First-principles data

compound & symmetry & system & theory & remark & result \\
\hline
wurtzite GaN & P6₃mc & complex of Cd replacing Ga and a vacant N site, net spin 1 μB at charge +1 and 0 μB at charge 0 & HISS + one-dimensional multiphonon theory with HSE06 coupling & one charge is never the lowest (negative U); other routes probably dominate; such values missed their lab check badly, and real capture can be far faster & direct multiphonon capture cross-section at 300 K (electron capture at charge +1) 1.4e-24 cm² \\
monoclinic Ga₂O₃ & - & Te replacing O, on the O site with 3 Ga neighbours at a mean 1.91 Å, net spin 0 μB at charge +6 and 1 μB at charge +5, in a metastable form at charge +6 & DD-r2SCAN + one-dimensional multiphonon theory with HSE06 coupling & it has rearranged away from the named sites; the same atoms are lower as another defect; one charge is never the lowest (negative U); an unsure charge correction; from an extrapolated curve; other routes probably dominate; such values missed their lab check badly, and real capture can be far faster & direct multiphonon capture cross-section at 300 K (electron capture at charge +6) 9.3e-19 cm² \\
monoclinic ZrO₂ & P2₁/c & Si replacing Zr, net spin 0 μB at charge 0 and 1 μB at charge -1, in a metastable form at charge 0 & HISS + one-dimensional multiphonon theory with HSE06 coupling & from an extrapolated curve; such values missed their lab check badly, and real capture can be far faster & direct multiphonon capture cross-section at 300 K (electron capture at charge 0) 1.4e-18 cm² \\
monoclinic HfO₂ & - & Ru replacing Hf, net spin 2 μB at charge 0 and 1 μB at charge -1 & r2SCAN + one-dimensional multiphonon theory with HSE06 coupling & the host also self-traps holes; from an extrapolated curve; other routes probably dominate; such values missed their lab check badly, and real capture can be far faster & direct multiphonon capture cross-section at 300 K (hole capture at charge -1) 3.2e-19 cm² \\
beta-Si₃N₄ & - & Au interstitial defect, net spin 1 μB at charge -2 and 0 μB at charge -3 & r2SCAN + one-dimensional multiphonon theory with HSE06 coupling & one charge is never the lowest (negative U); the repulsion is overstated; depends on where the coupling is taken; such values missed their lab check badly, and real capture can be far faster & direct multiphonon capture cross-section at 300 K (electron capture at charge -2) 1.5e-20 cm² \\
quartz (SiO₂) & P3₂21 & Pb replacing Si, net spin 0 μB at charge 0 and 1 μB at charge -1 & r2SCAN + one-dimensional multiphonon theory with HSE06 coupling & depends on where the coupling is taken; such values missed their lab check badly, and real capture can be far faster & direct multiphonon capture cross-section at 300 K (electron capture at charge 0) 1e-19 cm² \\
InGaZnO4 & P2/m & Ag on Ga's site, with its cations ordered, net spin 1 μB at charge +1 and 0 μB at charge 0 & HISS + one-dimensional multiphonon theory with HSE06 coupling & other routes probably dominate; such values missed their lab check badly, and real capture can be far faster & direct multiphonon capture cross-section at 300 K (electron capture at charge +1) 2e-22 cm²; direct multiphonon capture cross-section at 300 K (hole capture at charge 0) 5.4e-17 cm² \\
3C-SiC & F-43m & Ni replacing Si, net spin 2 μB at charge 0 and 3 μB at charge -1 & r2SCAN + one-dimensional multiphonon theory with HSE06 coupling & from an extrapolated curve; other routes probably dominate; such values missed their lab check badly, and real capture can be far faster & direct multiphonon capture cross-section at 300 K (hole capture at charge -1) 3.1e-16 cm² \\
alpha-Al2O3 & R-3c & vacancy of Al, net spin 3 μB at charge 0 and 2 μB at charge -1 & DD-r2SCAN + one-dimensional multiphonon theory with HSE06 coupling & the spin is unsure; the carrier changes its orbital on the way; from an extrapolated curve; other routes probably dominate; such values missed their lab check badly, and real capture can be far faster & direct multiphonon capture cross-section at 300 K (hole capture at charge -1) 1.6e-17 cm² \\
HfZrO₄ & Pc & Ga replacing Hf, net spin 1 μB at charge 0 and 0 μB at charge -1 & DD-r2SCAN + one-dimensional multiphonon theory with HSE06 coupling & the same atoms are lower as another defect; the host also self-traps holes; from an extrapolated curve; near or past the s-wave limit, so it only shows fast capture; such values missed their lab check badly, and real capture can be far faster & direct multiphonon capture cross-section at 300 K (hole capture at charge -1) 3.5e-13 cm² \\
c-Si & - & complex of a substitutional Se dopant and a lattice vacancy, net spin 1 μB at charge +1 and 2 μB at charge 0 & r2SCAN + one-dimensional multiphonon theory with HSE06 coupling & the spin is unsure; the carrier changes its orbital on the way; from an extrapolated curve; other routes probably dominate; such values missed their lab check badly, and real capture can be far faster & direct multiphonon capture cross-section at 300 K (electron capture at charge +1) 2e-15 cm² \\
alpha-Ge & - & Ti interstitial defect, net spin 2 μB at charge +2 and 3 μB at charge +1 & HSE06 + one-dimensional multiphonon theory & from an extrapolated curve; such values missed their lab check badly, and real capture can be far faster & direct multiphonon capture cross-section at 300 K (hole capture at charge +1) 6.1e-17 cm²; direct multiphonon capture cross-section at 150 K (hole capture at charge +1) 2.6e-17 cm²; direct multiphonon capture cross-section at 450 K (hole capture at charge +1) 8e-17 cm²; direct multiphonon capture coefficient at 300 K (hole capture at charge +1) 1.2e-09 cm³/s; activation energy of the capture cross-section near 300 K (hole capture at charge +1) 0.02 eV \\
wurtzite ZnO & P63mc & K on Zn's site, net spin 1 μB at charge 0 and 0 μB at charge -1 & HSE06 + one-dimensional multiphonon theory & from an extrapolated curve; near or past the s-wave limit, so it only shows fast capture; such values missed their lab check badly, and real capture can be far faster & direct multiphonon capture cross-section at 300 K (hole capture at charge -1) 1.6e-13 cm²; direct multiphonon capture cross-section at 150 K (hole capture at charge -1) 2.7e-13 cm²; direct multiphonon capture cross-section at 450 K (hole capture at charge -1) 1.1e-13 cm²; direct multiphonon capture coefficient at 300 K (hole capture at charge -1) 1.4e-06 cm³/s; activation energy of the capture cross-section near 300 K (hole capture at charge -1) -0.02 eV \\
c-In₂O₃ & - & vacant In site, on the In site with 6 O neighbours at a mean 2.19 Å, net spin 1 μB at charge 0 and 0 μB at charge -1 & HSE06 + one-dimensional multiphonon theory & one charge is never the lowest (negative U); a lower electronic state was found; the host also self-traps holes; from an extrapolated curve; other routes probably dominate; such values missed their lab check badly, and real capture can be far faster & direct multiphonon capture cross-section at 300 K (hole capture at charge -1) 1.3e-15 cm²; direct multiphonon capture cross-section at 150 K (hole capture at charge -1) 7.1e-16 cm²; direct multiphonon capture cross-section at 450 K (hole capture at charge -1) 2e-15 cm²; direct multiphonon capture coefficient at 300 K (hole capture at charge -1) 6.7e-09 cm³/s; activation energy of the capture cross-section near 300 K (hole capture at charge -1) 0.03 eV \\